Calculated properties

We ran r2SCAN+rVV10 on the neutral Ag vacancy in AgC₆F₅ (Cmcm) and found that its change in net magnetic moment per vacancy is 0.00 μB.
When the neutral O vacancy in zircon-type ScAsO₄ is calculated with DFT-r2SCAN, the change in net magnetic moment per vacancy is 0.00 μB.
We ran DFT-r2SCAN on a neutral Ir vacancy in Hf5Ir3 (P6122) and found that its change in net magnetic moment per vacancy is 0.00 μB.
When the neutral O vacancy in LaKO₂ (R-3m) is calculated with DFT-HSE06, the change in net magnetic moment per vacancy is 0.00 μB.